* cubic Rb₂O(111) grown on hexagonal Na₃P(0001), coincidence cell 2: r2SCAN+rVV10 with HSE06 band edges Ev(Rb₂O) - Ev(Na₃P) -0.983 eV, Ec(Rb₂O) - Ec(Na₃P) 0.605 eV
* tetragonal WSi₂(001)/cubic BaTe(100) junction: r2SCAN+rVV10 closest atomic contact across the interface 2.67 Å, interface dipole potential step ΔV 1.34 eV
* CuAl2SiBS7 (space group P31): r2SCAN volume per atom 21.0 Å³ per atom
* In on BP(110): r2SCAN with HSE06 band edges (remark: this method failed a lab check: a barrier's change between two contacts on one III–V crystal; this method failed a lab check: a barrier's change between two nitrides or other such compounds on Si or Ge) electron barrier height 1.45 eV, hole barrier height 0.498 eV
* ZnCr4AsS4 (space group P3m1): r2SCAN volume per atom 17.1 Å³ per atom
* rhombohedral GaF₃(101̄4) grown on cubic ZnAl₂S₄(110): r2SCAN+rVV10 with HSE06 band edges Ev(GaF₃) - Ev(ZnAl₂S₄) -4.86 eV, Ec(GaF₃) - Ec(ZnAl₂S₄) -0.513 eV
* cubic LuMg(110)/monoclinic SrBi₂O₄(100) junction: r2SCAN+rVV10 closest atomic contact across the interface 2.02 Å, interface dipole potential step ΔV 1.48 eV
* R-3c Ga2O3(01-12) on 4H SiC(11-20): r2SCAN+rVV10 work of separation 3.80 J/m^2, closest atomic contact across the interface 1.67 Å, interface dipole potential step ΔV -0.742 eV
* cubic Ag(100) on top of tetragonal PbBrF(001): r2SCAN+rVV10 with HSE06 band edges (remark: this method failed a lab check: a barrier's change between two metals on one substrate) electron barrier height -0.0601 eV, hole barrier height 3.32 eV
* P3121 BeF2(10-10) on R-3c AlF3(01-12): r2SCAN+rVV10 with HSE06 band edges Ev(BeF₂) - Ev(AlF₃) 0.0804 eV, Ec(BeF₂) - Ec(AlF₃) 0.400 eV
* Ir(001) on top of YAlO₃(100): r2SCAN+rVV10 with HSE06 band edges electron barrier height 3.82 eV
* P63mc GaN(11-20) on R-3m CdCN2(11-20), fit 3: r2SCAN+rVV10 with HSE06 band edges Ev(GaN) - Ev(CdCN₂) -0.392 eV, Ec(GaN) - Ec(CdCN₂) -0.790 eV
* WTeO6 (space group R-3): r2SCAN+rVV10 calculated min. direct gap 3.00 eV
* interface of InₓGa₁₋ₓAs (x = 0.6875) with In₀.₆₂₅Al₀.₂₅Ga₀.₁₂₅As, pseudomorphic on In₀.₇₅Al₀.₂₅As(001): HSE06+SOC Ec(In₀.₆₂₅Al₀.₂₅Ga₀.₁₂₅As) - Ec(In₀.₆₈₇₅Ga₀.₃₁₂₅As) 0.292 eV, Ev(In₀.₆₈₇₅Ga₀.₃₁₂₅As) - Ev(In₀.₆₂₅Al₀.₂₅Ga₀.₁₂₅As) 0.122 eV, calculated band gap Eg of In₀.₆₈₇₅Ga₀.₃₁₂₅As 0.405 eV, calculated band gap Eg of In₀.₆₂₅Al₀.₂₅Ga₀.₁₂₅As 0.819 eV
* rhombohedral Ti₂C (space group R3̄m): r2SCAN volume per atom 13.2 Å³ per atom
* orthorhombic CrB₄(101)/cubic ZnS(110) junction, coincidence cell 2: r2SCAN+rVV10 (remark: this method failed a lab check: work of separation) work of separation 0.865 J/m^2
* Gd3Si5 on CdSe(10-10): r2SCAN with HSE06 band edges (remark: this method failed a lab check: a barrier's change between two contacts on one III–V crystal; this method failed a lab check: a barrier's change between two nitrides or other such compounds on Si or Ge; 4f levels left out) electron barrier height -0.323 eV, hole barrier height 1.74 eV
* tetragonal MnF₂(101)/tetragonal NiF₂(100) junction: r2SCAN+rVV10 work of separation 1.57 J/m^2, closest atomic contact across the interface 2.00 Å, interface dipole potential step ΔV -1.28 eV
* interface of β-AlGaO₃ with β-(AlₓGa₁₋ₓ)₂O₃ (x = 0.625), pseudomorphic on β-Al₀.₂₅Ga₁.₇₅O₃(2̄01): a dielectric-dependent hybrid+SOC (remark: this method failed a lab check: barrier for holes) Ev(β-AlGaO₃) - Ev(β-Al₁.₂₅Ga₀.₇₅O₃) 0.108 eV
* cubic KF(100)/cubic LaAlO₃(100) junction: r2SCAN+rVV10 work of separation 1.81 J/m^2, closest atomic contact across the interface 1.90 Å, interface dipole potential step ΔV -3.10 eV
* cubic SrTiO₃(100) grown on tetragonal PrSF(001): r2SCAN+rVV10 with HSE06 band edges (remark: 4f levels left out) Ev(SrTiO₃) - Ev(PrSF) 0.134 eV, Ec(SrTiO₃) - Ec(PrSF) 1.39 eV
* R-3c LaAlO3(11-20) on Pnma ScAlO3(001): r2SCAN+rVV10 work of separation 3.67 J/m^2, closest atomic contact across the interface 1.85 Å, interface dipole potential step ΔV -0.283 eV
* ScZrTiReOs2 (space group P4mm): r2SCAN (remark: the magnetic order is undecided) largest local moment 0.23 μB, μ_0M_s 0.04 T, absolute value of the spin polarization at EF 10 %, E(lowest non-FM order) − E(FM) -2 meV per magnetic atom
* cubic GaRu₂Lu (100) surface (space group Fm3̄m): r2SCAN E_surf 1.57 J/m^2
* tetragonal SrMoO₄(001) grown on tetragonal SrWO₄(001): r2SCAN+rVV10 with HSE06 band edges Ev(SrMoO₄) - Ev(SrWO₄) 0.0580 eV, Ec(SrMoO₄) - Ec(SrWO₄) -0.709 eV
* I4/m Ti5Se4(100) on P63mc AlN(10-10), fit 2: r2SCAN+rVV10 (remark: this method failed a lab check: work of separation) work of separation 0.787 J/m^2
* hexagonal ZnO(101̄0) grown on orthorhombic TcP₃(100): r2SCAN+rVV10 with HSE06 band edges Ev(ZnO) - Ev(TcP₃) -1.98 eV, Ec(ZnO) - Ec(TcP₃) -0.406 eV
* cubic SrO(100) grown on rhombohedral RbDyO₂(101̄4): r2SCAN+rVV10 with HSE06 band edges (remark: 4f levels left out) Ev(SrO) - Ev(RbDyO₂) -0.0877 eV, Ec(SrO) - Ec(RbDyO₂) -0.350 eV
* interface of In₀.₅₆₂₅Al₀.₀₆₂₅Ga₀.₃₇₅As with AlAs₁₋ₓSbₓ (x = 0.4375), pseudomorphic on InP(001): HSE06+SOC Ec(AlAs₀.₅₆₂₅Sb₀.₄₃₇₅) - Ec(In₀.₅₆₂₅Al₀.₀₆₂₅Ga₀.₃₇₅As) 0.814 eV, Ev(In₀.₅₆₂₅Al₀.₀₆₂₅Ga₀.₃₇₅As) - Ev(AlAs₀.₅₆₂₅Sb₀.₄₃₇₅) 0.0474 eV, calculated band gap Eg of In₀.₅₆₂₅Al₀.₀₆₂₅Ga₀.₃₇₅As 0.691 eV, calculated band gap Eg of AlAs₀.₅₆₂₅Sb₀.₄₃₇₅ 1.55 eV
* trigonal Ti₃O(101̄0)/rhombohedral MgPdF₆(011̄2) junction: r2SCAN+rVV10 closest atomic contact across the interface 1.87 Å, interface dipole potential step ΔV -4.57 eV
* Fm-3m CdF2(110) on I41/a SrZnF4(001): r2SCAN+rVV10 work of separation 0.905 J/m^2, closest atomic contact across the interface 2.25 Å, interface dipole potential step ΔV -0.486 eV
* YPaC3 (space group P4/mmm): r2SCAN shear modulus G 79 GPa, Young's modulus E 201 GPa